Simulation summary

The Ir_Mg defect in tetragonal ordered Mg0.5Zn0.5Se (space group P-4m2) (chemically ordered alloy) was studied in DD-RSH-CAM, where its ZPL (e⁻ capture at q = +1) equals 2.59 eV, its reorganisation energy λ for electron capture by a centre of charge +1 equals 0.48 eV, its mean phonon energy ħω for electron capture at q = +1 equals 25 meV, its lower bound to the Huang-Rhys S factor for electron capture at a centre in charge state +1 equals 19.4, its classical activation energy for non-radiative electron capture by a centre of charge +1 equals 2.30 eV and its emission peak energy for radiative electron capture in charge state +1 equals 2.11 eV. Within HSE06, the W_i defect in tetragonal ordered In0.5Al0.5P (space group P-4m2) (remark: a lower state may be missing; this method missed its lab check on levels) is found to have a ZPL (h⁺ capture at q = 0) of 1.28 eV, a lattice relaxation energy for hole capture by the 0 charge state of 0.18 eV, a mean phonon energy ħω for hole capture at q = 0 of 32 meV, a lower limit on the Huang–Rhys factor for hole capture by a center of charge 0 of 5.8, a classical energy barrier for hole capture by multiphonon emission at charge 0 of 1.64 eV and a photoluminescence peak energy for radiative recombination of a valence-band hole with the defect in charge state 0 of 1.10 eV. Within r²SCAN with HSE06 band edges, interstitial Ru in PbZrO3 (space group Pbam) (remark: a lower state may be missing) is found to have a ZPL (h⁺ capture at q = +1) of 2.05 eV, a lattice relaxation energy for hole capture by the +1 charge state of 0.62 eV, a mean phonon energy ħω for hole capture at q = +1 of 47 meV, a lower limit on the Huang–Rhys factor for hole capture by a center of charge +1 of 13.1, a classical energy barrier for hole capture by multiphonon emission at charge +1 of 0.84 eV and a 300 K emission peak width (FWHM) for capture of a VBM hole by the +1 charge state of 0.47 eV. The Mn_i defect in monoclinic boron carbide (space group Cm) was studied in r²SCAN with HSE06 band edges (remark: a lower state may be missing), where its ZPL (e⁻ capture at q = +1) equals 1.98 eV, its reorganisation energy λ for electron capture by a centre of charge +1 equals 0.18 eV, its mean phonon energy ħω for electron capture at q = +1 equals 88 meV, its lower bound to the Huang-Rhys S factor for electron capture at a centre in charge state +1 equals 2.1, its classical activation energy for non-radiative electron capture by a centre of charge +1 equals 4.50 eV and its 300 K emission peak width (FWHM) for capture of a CBM electron by the +1 charge state equals 0.31 eV. The Hf_Ga defect in tetragonal ordered Ga0.5Al0.5Sb (space group P-4m2) (chemically ordered alloy) was studied in HSE06 (remark: this method missed its lab check on levels), where its ZPL (h⁺ capture at q = 0) equals 0.79 eV, its lattice relaxation energy for hole capture by the 0 charge state equals 0.07 eV, its photoluminescence peak energy for radiative recombination of a valence-band hole with the defect in charge state 0 equals 0.72 eV and its 300 K emission peak width (FWHM) for capture of a VBM hole by the 0 charge state equals 0.14 eV. Within r²SCAN with HSE06 band edges, Ru on Al's site in Ga7AlAs8 (space group F-43m) (an ordered alloy) is found to have a ZPL (e⁻ capture at q = +1) of 0.76 eV. Within r²SCAN with HSE06 band edges, the Sc_C defect in orthorhombic silicon carbodiimide nitride (space group Aea2) (remark: this method missed its lab check on levels) is found to have a ZPL (h⁺ capture at q = -1) of 2.91 eV, a lattice relaxation energy for hole capture by the -1 charge state of 1.35 eV and a 300 K emission peak width (FWHM) for capture of a VBM hole by the -1 charge state of 0.69 eV. Zr on Si's site in HfSiO4 (space group I41/amd) was studied in DD-RSH-CAM (remark: the carriers may be the host's own; a charge may not be stable), where its ZPL (e⁻ capture at q = +4) equals 7.15 eV, its reorganisation energy λ for electron capture by a centre of charge +4 equals 2.00 eV, its mean phonon energy ħω for electron capture at q = +4 equals 120 meV, its classical activation energy for non-radiative electron capture by a centre of charge +4 equals 3.32 eV, its emission peak energy for radiative electron capture in charge state +4 equals 5.15 eV and its 300 K emission peak width (FWHM) for capture of a CBM electron by the +4 charge state equals 1.17 eV. Within HSE06, the B_Te defect in cubic ordered Mg0.75Cd0.25Te (space group P-43m) (chemically ordered alloy) is found to have a ZPL (e⁻ capture at q = 0) of 1.42 eV, a reorganisation energy λ for electron capture by a centre of charge 0 of 0.41 eV, a mean phonon energy ħω for electron capture at q = 0 of 27 meV, a lower bound to the Huang-Rhys S factor for electron capture at a centre in charge state 0 of 15.1, a classical activation energy for non-radiative electron capture by a centre of charge 0 of 0.64 eV and an emission peak energy for radiative electron capture in charge state 0 of 1.02 eV. The Ge_Mg defect in cubic ordered Mg0.125Zn0.875Se (space group F-43m) (chemically ordered alloy) was studied in HSE06, where its ZPL (e⁻ capture at q = +2) equals 1.25 eV, its reorganisation energy λ for electron capture by a centre of charge +2 equals 0.56 eV, its mean phonon energy ħω for electron capture at q = +2 equals 24 meV, its lower bound to the Huang-Rhys S factor for electron capture at a centre in charge state +2 equals 22.8, its classical activation energy for non-radiative electron capture by a centre of charge +2 equals 0.22 eV and its emission peak energy for radiative electron capture in charge state +2 equals 0.69 eV. The Mg_Mo defect in α-molybdenum ditelluride was studied in r²SCAN+rVV10 with HSE06 band edges, where its ZPL (e⁻ capture at q = 0) equals 0.82 eV, its reorganisation energy λ for electron capture by a centre of charge 0 equals 0.09 eV, its mean phonon energy ħω for electron capture at q = 0 equals 16 meV, its lower bound to the Huang-Rhys S factor for electron capture at a centre in charge state 0 equals 5.6, its classical activation energy for non-radiative electron capture by a centre of charge 0 equals 1.51 eV and its 300 K emission peak width (FWHM) for capture of a CBM electron by the 0 charge state equals 0.16 eV. Within r²SCAN with HSE06 band edges, the Ir_Zn defect in zinc oxide is found to have a ZPL (h⁺ capture at q = +1) of 1.57 eV, a lattice relaxation energy for hole capture by the +1 charge state of 0.89 eV, a mean phonon energy ħω for hole capture at q = +1 of 53 meV, a lower limit on the Huang–Rhys factor for hole capture by a center of charge +1 of 16.8, a classical energy barrier for hole capture by multiphonon emission at charge +1 of 0.13 eV and a 300 K emission peak width (FWHM) for capture of a VBM hole by the +1 charge state of 0.58 eV. The Mn_i defect in tetragonal ordered AlSb0.5As0.5 (space group P-4m2) (chemically ordered alloy) was studied in r²SCAN+rVV10 with HSE06 band edges (remark: a lower state may be missing), where its ZPL (h⁺ capture at q = +1) equals 0.75 eV, its lattice relaxation energy for hole capture by the +1 charge state equals 0.17 eV, its mean phonon energy ħω for hole capture at q = +1 equals 34 meV, its lower limit on the Huang–Rhys factor for hole capture by a center of charge +1 equals 5.0, its classical energy barrier for hole capture by multiphonon emission at charge +1 equals 0.50 eV and its 300 K emission peak width (FWHM) for capture of a VBM hole by the +1 charge state equals 0.24 eV. Within DD-RSH-CAM, the Co_i defect in cubic yttrium oxide (space group Ia-3) (remark: a lower state may be missing; this method missed its lab check on levels) is found to have a ZPL (h⁺ capture at q = +1) of 4.89 eV, a lattice relaxation energy for hole capture by the +1 charge state of 1.36 eV, a photoluminescence peak energy for radiative recombination of a valence-band hole with the defect in charge state +1 of 3.53 eV and a 300 K emission peak width (FWHM) for capture of a VBM hole by the +1 charge state of 0.73 eV. The Co_i defect in inverse spinel zinc orthostannate (space group P4_122) was studied in DD-RSH-CAM (remark: a lower state may be missing; the guest may have taken a host atom's site; this method missed its lab check on levels), where its ZPL (e⁻ capture at q = +3) equals 2.61 eV, its reorganisation energy λ for electron capture by a centre of charge +3 equals 1.13 eV, its mean phonon energy ħω for electron capture at q = +3 equals 70 meV, its lower bound to the Huang-Rhys S factor for electron capture at a centre in charge state +3 equals 16.2, its classical activation energy for non-radiative electron capture by a centre of charge +3 equals 0.49 eV and its emission peak energy for radiative electron capture in charge state +3 equals 1.49 eV. Within HSE06, Zr on Cd's site in zinc-blende CdTe (space group F-43m) is found to have a ZPL (h⁺ capture at q = +1) of 0.80 eV, a lattice relaxation energy for hole capture by the +1 charge state of 0.27 eV, a mean phonon energy ħω for hole capture at q = +1 of 17 meV, a lower limit on the Huang–Rhys factor for hole capture by a center of charge +1 of 15.9, a classical energy barrier for hole capture by multiphonon emission at charge +1 of 0.26 eV and a photoluminescence peak energy for radiative recombination of a valence-band hole with the defect in charge state +1 of 0.53 eV.